PBE run on Zr6FeTe2 [P-62m], +3% biaxial strain in the (0001) plane, other dimensions held finished: calculated Eg = 0.00 eV
MACE-MPA-0 (machine-learned potential) run on SiZrTa2O8 [P-4m2] finished: lowest zone-center optical phonon frequency (negative if imaginary) = -183.3 cm⁻¹
PBE run on In2SbAs [P-4m2, No. 115], (001) in-plane biaxial strain of +2% finished: E_strain = 4.281 meV per atom, average in-plane stress (σxx + σyy)/2 (tensile > 0) = 1.063 GPa
PBEsol run on Cu2InGaO4 [P-3m1, No. 164], +2.25% shear, axes [1-100] and [0001] finished: lowest zone-center optical phonon frequency (negative if imaginary) = 41.22 cm⁻¹